First-principles data

Q: What does r2SCAN meta-GGA give for Mg solute at the (101̄3)[12̄10] symmetrical tilt grain boundary in hcp Ru (lowest-energy site, one solute atom per 0.67 nm²)?
A: The shortest Mg-Ru distance from the solute is 2.76 angstrom, the net atomic charge of the Mg solute (Bader) is 1.60 e and the Voronoi cell volume of the Mg solute is 15.5 Å3.